Simulation summary

cadmium mercury zinc telluride (CdHgZnTe3) (space group P3m1, No. 156) | LDA (VWN) | calculated band gap: 0.00 eV
Ta2O5 (space group P-1), on the lattice of V2O5 | DFT-HSE06 | calculated band gap: 4.65 eV [experiment: unstrained Ta2O5 (phase not stated): band gap = 3.85 eV (crystalline)]